First-principles data

With r2SCAN, we obtain for the (10-11) Ti<sub>9</sub>C<sub>2</sub>O<sub>4</sub> surface in P-3c1, #165 a workfunction of 3.10 eV. With r2SCAN, we obtain for the (112) YNiAl<sub>5</sub> surface in P4/mmm, #123 (ISPIN = 1) a workfunction of 4.20 eV. Calculations on the (410) surface of SrAg in Pnma with r2SCAN yield a workfunction of 2.77 eV. Calculations on the (001) surface of TbFeSi2 in P21/m with r2SCAN yield a workfunction of 4.55 eV. With r2SCAN, we obtain for the (10-11) Pr<sub>2</sub>Rh<sub>3</sub>Ge surface in R-3m, #166 a workfunction of 2.98 eV. Calculations on the (112) surface of Li3AgZn in P21/m with r2SCAN yield a workfunction of 3.62 eV. With r2SCAN, we obtain for the (11-20) Nb<sub>2</sub>Mn<sub>3</sub>Al surface in P6<sub>3</sub>/mmc, #194 a workfunction of 3.94 eV. Calculations on the (110) Sc<sub>5</sub>SbTe<sub>4</sub> surface in I4/m, #87 with r2SCAN yield a workfunction of 3.20 eV. With r2SCAN, we obtain for the (011) Y<sub>5</sub>Si<sub>4</sub> surface in P2<sub>1</sub>/c, #14 a workfunction of 3.51 eV. With PBEsol, we obtain for the (21-30) Cu<sub>2</sub>ZrSn surface in P6<sub>3</sub>/mmc, #194 a workfunction of 4.62 eV. With r2SCAN, we obtain for the (321) MnGa<sub>4</sub> surface in Im-3m, #229 a workfunction of 4.30 eV. Calculations on the (201) ZrRhGe surface in Pnma, #62 with r2SCAN yield a workfunction of 3.99 eV.